First-principles data

GaAlAs2 (P-4m2) with S on 6.25% of the As sites (1.4×10²¹ cm⁻³), ordered alloy, periodic array of neutral dopants, at the undoped r2SCAN lattice, site symmetry mm2 / r²SCAN (remark: not checked against measurements) / mean S nearest-neighbour bond length 2.469 Å / min. NN distance of S 2.394 Å / maximum nearest-neighbour distance of S 2.544 Å / deviation of the sulfur position from the ideal site 0.04 Å / mean nearest-neighbour distance at the substitution site in the pristine host 2.457 Å